At the r2SCAN+rVV10 level, tetragonal bismuth copper gallium selenide (BiCu₂GaSe₄) in I4̄2m, No. 121 shows a nearest neighbours (Cu–Se) of 2.42 Å, a nearest neighbours (Ga–Se) of 2.42 Å and a nearest neighbours (Bi–Se) of 2.83 Å.
At the r²SCAN level, monoclinic intermetallic Ni₈Ir₂Ga in C2/m, No. 12 shows a nearest neighbours (Ni–Ni) of 2.46 Å, a nearest neighbours (Ni–Ir) of 2.48 Å and a nearest neighbours (Ni–Ga) of 2.51 Å.
According to r²SCAN, Li2PuF8 in C2/m has a nearest neighbours (Li–F) of 1.96 Å and a nearest neighbours (Pu–F) of 2.07 Å.
According to r2SCAN+U, orthorhombic cesium lithium cobalt oxide (Cs₂LiCoO₄) in Fddd, No. 70 has a nearest neighbours (Co–O) of 1.73 Å, a nearest neighbours (Li–O) of 1.90 Å and a nearest neighbours (Cs–O) of 3.11 Å.